Formula & Symmetry & Theory & Unscreened free-carrier plasma energy ħω_p [eV] & Smallest principal Drude plasma energy ħω_p [eV] & Energy of the lowest plasmon mode [eV] & Total solar absorptance of an opaque surface [%] & T$_{lum}$ (film thickness 10 nm) [%] & Width of the hyperbolic region [eV] \\
\hline
NiGeAs4 & P21/c & r²SCAN & 2.89 & 2.43 & 19.31 & 41 & 13 & 0.00 \\